GaY₄PS₂ (P2/m) | PBEsol | bulk modulus B0: 85 GPa
AlInCu₆ (P-6m2) | PBEsol | bulk modulus B0: 141 GPa
Zn₅Mg₃S₅Se₃ (P3m1) | PBEsol | bulk modulus B0: 65 GPa
ZrTaNb2N4 (Pmm2) | PBEsol | bulk modulus B0: 325 GPa
AlLa₃O (Pm-3m) | r2SCAN | bulk modulus B0: 71 GPa
PbHfGe₂O₈ (Cmmm) | PBEsol | bulk modulus B0: 203 GPa
HfZrCo4 (F-43m) | MACE-MPA-0 (machine-learned potential) | bulk modulus B0: 175 GPa
Pd4Al7In (P-43m) | PBEsol | bulk modulus B0: 116 GPa
PtPbSbO6 (P312) | MACE-MPA-0 (machine-learned potential) | bulk modulus B0: 64 GPa
BiAu₂K₃CsSb (Pm) | SevenNet-l3i5 (machine-learned potential) (remark: doubtful: it relaxed to a cell whose proportions differ from the given one's by over 8%) | bulk modulus B0: 13 GPa
NbCrBa₂O₆ (Fm-3m) | MACE-MPA-0 (machine-learned potential) (remark: not the ground state) | bulk modulus B0: 150 GPa
Ir2InGa (P4/mmm) | HSE06 | bulk modulus B0: 222 GPa